NaFeTi3O8 (Cm) by DFT (HSE06) => energy gap Eg of the HSE06 starting point for one-shot GW 3.91 eV
Mg4O5V (I4/m) by DFT (HSE06) => energy gap Eg of the HSE06 starting point for one-shot GW 3.24 eV
AlO3V (R-3) by DFT (HSE06) => energy gap Eg of the HSE06 starting point for one-shot GW 2.91 eV
B2O4V (C2/c) by DFT (HSE06) => energy gap Eg of the HSE06 starting point for one-shot GW 4.88 eV
F8Li2Mn3 (P-1) by DFT (HSE06) => energy gap Eg of the HSE06 starting point for one-shot GW 4.97 eV
AlCr3Mn2S8 (R-3m) by DFT (HSE06) => energy gap Eg of the HSE06 starting point for one-shot GW 2.32 eV
F5MnSr (C2/c) by DFT (HSE06) => energy gap Eg of the HSE06 starting point for one-shot GW 4.00 eV
Ba2MnO4 (I4/mmm) by DFT (HSE06) => energy gap Eg of the HSE06 starting point for one-shot GW 1.72 eV